Calculated properties

compound  space group  method  magnetic moment [μ_B/atom]
NaGaGeSe$_4$  I$\bar{4}$, tetragonal  HSEsol  0.0